DFT results

r2SCAN meta-GGA run on LiFe2As2 (No. 4) finished: formation energy = -0.23 eV per atom